ωB97M-V//ωB97X-D3(BJ) run on gaseous TaF4(NiPr2), name: (diisopropylamido)tetrafluorotantalum finished: anion relaxation energy (E_relaxed − E_neutral geometry) = -0.68 eV